Crystal	Space group	Method	Volume [Å³ per atom]
monoclinic Pb2CdTeO6	P2_1/c	PBE	14.7